Calculated properties

Within a mean-field microkinetic model on RPBE//rev-vdW-DF2 (worse than guessing on published processes), thermal ALD of CuAl on Al/Cu-terminated η2-CuAl(001) (axes b < c < a) from Cu(dmap)2, then Al(N(CH3)2)3, then H2 (doses: 10 Pa for 2 s then 100 Pa for 10 s then 100 Pa for 10 s, with 5 s purges, dmap: 1-dimethylamino-2-propoxide) (remark: this model missed its lab check; growth from the precursor alone may be false; the precursor already loosens a ligand as it lands; the model has no sink for the precursor's carbon, so any that stays limits growth; saturation is unsure, as dense layers rebuild the surface; no growth of CuAl; that may be false, as this functional puts deposition too far uphill; the co-reactant alone keeps depositing its own metal) is found to have a net number of Al atoms deposited per unit area per cycle at 100 °C of -0.022 atoms/nm² and a net number of Cu atoms deposited per unit area per cycle at 100 °C of -0.021 atoms/nm². Within a mean-field microkinetic model on optB88-vdW//rev-vdW-DF2 (worse than guessing on published processes), thermal ALD of CuAl2 on Al/Cu-terminated θ-CuAl2(101) from [CuCl]3, then Al(CH3)2Cl, then H2 (doses: 10 Pa for 2 s then 100 Pa for 10 s then 100 Pa for 10 s, with 5 s purges) (remark: this model missed its lab check; growth may be false or begin too cold, as the functionals may put it too far downhill; growth from the precursor alone may be false; saturation is unsure, as dense layers rebuild the surface; self-limited growth, off the film's composition, with solid C favoured) is found to have a net number of Al atoms deposited per unit area per cycle at 100 °C of 0.00 atoms/nm², a net number of Cu atoms deposited per unit area per cycle at 100 °C of 5.3 atoms/nm², a net number of Al atoms deposited per unit area per cycle at 300 °C of 0.14 atoms/nm² and a net number of Cu atoms deposited per unit area per cycle at 300 °C of 2.8 atoms/nm². thermal atomic layer deposition of NiAl from sequential pulses of Ni(CO)<sub>4</sub> and AlH<sub>3</sub>(N(CH<sub>3</sub>)<sub>3</sub>) on the Al-terminated NiAl(100) surface (doses: 10 Pa for 2 s then 100 Pa for 10 s, with 5 s purges) was studied in a mean-field microkinetic model on r2SCAN+rVV10//rev-vdW-DF2 (worse than guessing on published processes) (remark: this model missed its lab check; growth from the precursor alone may be false; the model has no sink for the precursor's carbon, so any that stays limits growth; saturation is unsure, as dense layers rebuild the surface; unlimited, CVD-like growth from an endless supply of gas, off the film's composition, with solid Al2O3 favoured; the amount may depend on the film's assumed reach; the co-reactant alone keeps depositing its own metal), where its net number of Al atoms deposited per unit area per cycle at 400 °C equals 8.3e+06 atoms/nm² and its net number of Ni atoms deposited per unit area per cycle at 400 °C equals 370 atoms/nm². Within a mean-field microkinetic model on rev-vdW-DF2 (worse than guessing on published processes), thermal ALD of ZrAl3 on Al-terminated D023-ZrAl3(110) from Zr(CH3O)(MeCp)2(CH3), then Al(N(CH3)2)3, then H2 (doses: 10 Pa for 2 s then 100 Pa for 10 s then 100 Pa for 10 s, with 5 s purges) (remark: this model missed its lab check; the model has no sink for the precursor's carbon, so any that stays limits growth; saturation is unsure, as dense layers rebuild the surface; no growth of ZrAl3, with solid AlN favoured; that may be false, as this functional puts deposition too far uphill; the co-reactant alone keeps depositing its own metal; not yet steady) is found to have a net number of Al atoms deposited per unit area per cycle at 400 °C of 0.12 atoms/nm² and a net number of Zr atoms deposited per unit area per cycle at 400 °C of 0.00 atoms/nm². thermal ALD of RuAl on Al/Ru-terminated RuAl(110) from Ru(acac)2(CO)2, then Al(C2H5)3 (doses: 10 Pa for 2 s then 100 Pa for 10 s, with 5 s purges, acac: acetylacetonate) was studied in a mean-field microkinetic model on RPBE//rev-vdW-DF2 (worse than guessing on published processes) (remark: this model missed its lab check; the model has no sink for the precursor's carbon, so any that stays limits growth; no growth of RuAl, with solid C favoured; that may be false, as this functional puts deposition too far uphill), where its net number of Al atoms deposited per unit area per cycle at 100 °C equals 0.00 atoms/nm², its net number of Ru atoms deposited per unit area per cycle at 100 °C equals 0.00 atoms/nm², its net number of Al atoms deposited per unit area per cycle at 200 °C equals 0.0055 atoms/nm² and its net number of Ru atoms deposited per unit area per cycle at 200 °C equals 0.00 atoms/nm². Within a mean-field microkinetic model on RPBE//rev-vdW-DF2 (worse than guessing on published processes), thermal ALD of Ni2Al3 on Al-terminated Ni2Al3(10-11) from Ni(dmap)2, then Al(C2H5)3 (doses: 10 Pa for 2 s then 100 Pa for 10 s, with 5 s purges, dmap: 1-dimethylamino-2-propoxide) (remark: this model missed its lab check; growth from the precursor alone may be false; the precursor already loosens a ligand as it lands; the model has no sink for the precursor's carbon, so any that stays limits growth; saturation is unsure, as dense layers rebuild the surface; unlimited, CVD-like growth from an endless supply of gas, with solid C favoured; the co-reactant alone keeps depositing its own metal; not yet steady) is found to have a net number of Al atoms deposited per unit area per cycle at 400 °C of 7.8 atoms/nm² and a net number of Ni atoms deposited per unit area per cycle at 400 °C of 6.3 atoms/nm². Within a mean-field microkinetic model on r2SCAN+rVV10//rev-vdW-DF2 (worse than guessing on published processes), thermal ALD of Al3Ti on Al-terminated Al3Ti(110) from Ti(N(CH3)2)3Cp, then AlH3(N(CH3)3) (doses: 10 Pa for 2 s then 100 Pa for 10 s, with 5 s purges) (remark: this model missed its lab check; the model has no sink for the precursor's carbon, so any that stays limits growth; saturation is unsure, as dense layers rebuild the surface; the cycles deposit an excess of the co-reactant's metal, with solid AlN favoured; the co-reactant alone keeps depositing its own metal; not yet steady) is found to have a net number of Al atoms deposited per unit area per cycle at 400 °C of 120 atoms/nm² and a net number of Ti atoms deposited per unit area per cycle at 400 °C of 0.030 atoms/nm². thermal ALD of CoAl on Al/Co-terminated CoAl(110) from CoCp2, then Al(N(CH3)2)3, then H2 (doses: 10 Pa for 2 s then 100 Pa for 10 s then 100 Pa for 10 s, with 5 s purges) was studied in a mean-field microkinetic model on RPBE//rev-vdW-DF2 (worse than guessing on published processes) (remark: this model missed its lab check; the model has no sink for the precursor's carbon, so any that stays limits growth; no growth of CoAl, with solid AlN favoured; that may be false, as this functional puts deposition too far uphill), where its net number of Al atoms deposited per unit area per cycle at 300 °C equals 0.0056 atoms/nm² and its net number of Co atoms deposited per unit area per cycle at 300 °C equals 0.0056 atoms/nm². Within a mean-field microkinetic model on RPBE//rev-vdW-DF2 (worse than guessing on published processes), thermal ALD of TiAl on Al-terminated γ-TiAl(110) from Ti(CH3)Cl3, then AlCl3, then H2 (doses: 10 Pa for 2 s then 100 Pa for 10 s then 100 Pa for 10 s, with 5 s purges) (remark: this model missed its lab check; growth from the precursor alone may be false; the model has no sink for the precursor's carbon, so any that stays limits growth; saturation is unsure, as dense layers rebuild the surface; etching, with solid TiC favoured; that may be false, as this functional puts deposition too far uphill; the amount may depend on the film's assumed reach; the precursor alone deposits more if its residues can form a compound) is found to have a net number of Al atoms deposited per unit area per cycle at 300 °C of -6.0 atoms/nm² and a net number of Ti atoms deposited per unit area per cycle at 300 °C of -6.0 atoms/nm². thermal ALD of RhAl on Al/Rh-terminated RhAl(110) from Rh(Me-amd)(CO)2, then Al(CH3)3, then H2 (doses: 10 Pa for 2 s then 100 Pa for 10 s then 100 Pa for 10 s, with 5 s purges, Me-amd: N,N'-dimethylacetamidinate) was studied in a mean-field microkinetic model on RPBE//rev-vdW-DF2 (worse than guessing on published processes) (remark: this model missed its lab check; growth from the precursor alone may be false; the precursor already loosens a ligand as it lands; the model has no sink for the precursor's carbon, so any that stays limits growth; unlimited, CVD-like growth from an endless supply of gas, off the film's composition, with solid C favoured), where its net number of Al atoms deposited per unit area per cycle at 400 °C equals 0.20 atoms/nm².